r2SCAN+rVV10 predicts that the reaction Si-O + HBr → Si-Br + H-O of one molecule with one Si-O bond in La2Si2O7 with an amorphous structure (transition state for one 1.66 Å Si–O bond chosen for a low TS energy, attacked Si bonded to 4 O, leaving O bonded to 2 Si with a bond angle of 123°) (remark: a learned potential made the glass; other bonds change too; the highest of 2 saddles) has a d(Si–O) between the attacked and leaving atoms of 1.99 Å, a distance between the attacked Si and the Br of the molecule of 2.61 Å, a distance between the Br of the molecule and the transferred H of 2.17 Å and a d(O_leaving–H_transferred) of 0.98 Å.